Sb2SeTe2, sheet, +0.5% uniaxial strain along a shortest lattice vector | MACE-MPA-0 (machine-learned potential) | lowest zone-center optical phonon frequency (negative if imaginary) 49.37 1/cm